First-principles data

Q: What does PET-MAD-S 1.6+D3(BJ) (machine-learned potential) give for TlAlSSe (space group Pm, #6)?
A: The bulk modulus B_0 is 32 GPa.

Task: estimate the GFN1-xTB (tight binding) result for Pb3HgSe4 (space group P4/mmm).
Answer: bulk modulus B_0 87 GPa

Q: What does PET-MAD-S 1.6 (machine-learned potential) give for Sn2GeSe2S (space group Cm) (remark: doubtful: it relaxed to a cell whose proportions differ from the given one's by over 8%)?
A: The bulk modulus B_0 is 28 GPa.

Task: estimate the PET-OMAD-S (machine-learned potential) result for NaLiV2S4 (space group P-3m1, #164).
Answer: bulk modulus B_0 83 GPa

Task: estimate the MACE-MPA-0 (machine-learned potential) result for Zn2AuCu (space group P4/mmm, #123).
Answer: bulk modulus B_0 114 GPa

Q: What does DFT (PBEsol) give for KBiF4 (space group P4/mmm, #123)?
A: The bulk modulus B_0 is 61 GPa.

Q: What does hybrid DFT (HSE06) give for PdPbF6 (space group R-3) (remark: doubtful: it relaxed to a cell whose proportions differ from the given one's by over 8%)?
A: The bulk modulus B_0 is 6 GPa.

Task: estimate the DFT (PBEsol) result for In2Y6Ga3Si (space group I4mm, #107).
Answer: bulk modulus B_0 67 GPa

Q: What does DFT (r2SCAN) give for LiFeCl6 (space group P-1, #2)?
A: The bulk modulus B_0 is 21 GPa.

Q: What does DFT (PBEsol) give for Rb2ThPbSeS3 (space group Pm, #6)?
A: The bulk modulus B_0 is 38 GPa.

Task: estimate the hybrid DFT (HSE06) result for BaIn2Ga2 (space group I4/mmm, #139).
Answer: bulk modulus B_0 44 GPa

Task: estimate the DFT (r2SCAN) result for Zn2Sn2P3As (space group C2, #5).
Answer: bulk modulus B_0 71 GPa

Task: estimate the PET-MAD-S 1.6 (machine-learned potential) result for BeAg2GeS4 (space group I-4, #82).
Answer: bulk modulus B_0 64 GPa

Task: estimate the DFT (PBEsol) result for CuZnGa (space group P-62m).
Answer: bulk modulus B_0 105 GPa

Q: What does rVV10 give for GaBiCl6 (space group P312, #149)?
A: The bulk modulus B_0 is 14 GPa.

Task: estimate the MACE-MPA-0 (machine-learned potential) result for VAu (space group P4/mmm, #123).
Answer: bulk modulus B_0 159 GPa

Task: estimate the DFT (PBEsol) result for Cs2Ni4Se3S (space group Amm2, #38).
Answer: bulk modulus B_0 39 GPa

Task: estimate the MACE-MPA-0 (machine-learned potential) result for Hf3TiC2N2 (space group Pmm2, #25).
Answer: bulk modulus B_0 275 GPa

Task: estimate the GFN1-xTB (tight binding) result for Mo3SSe5 (space group P3m1) (remark: doubtful: it relaxed to a cell whose proportions differ from the given one's by over 8%).
Answer: bulk modulus B_0 35 GPa

Task: estimate the MACE-MPA-0 (machine-learned potential) result for HfZr3Au4Al4 (space group Imm2, #44).
Answer: bulk modulus B_0 121 GPa

Q: What does PET-OMAD-S (machine-learned potential) give for VWN2 (space group Pmm2, #25)?
A: The bulk modulus B_0 is 339 GPa.

Task: estimate the DFT (PBEsol) result for MgBe2Se3 (space group Cc, #9).
Answer: bulk modulus B_0 66 GPa

In experiments on CaTe (Fm-3m), the bulk modulus is 42 GPa (NaCl type, mean cation polyhedral modulus, equals crystal's by symmetry).
Task: estimate the DFT (r2SCAN) result for rock salt calcium telluride.
Answer: bulk modulus B_0 40 GPa

Q: What does DFT (PBEsol) give for MgTlInCl4 (space group Cm, #8)?
A: The bulk modulus B_0 is 15 GPa.